SrCaY4O8 (Amm2) by LDA (remark: doubtful: it includes the strain energy of another functional's geometry) → ΔE$_{mix}$ vs. Cmcm SrY$_2$O$_4$ and Cmcm CaY$_2$O$_4$ 1.465 meV atom⁻¹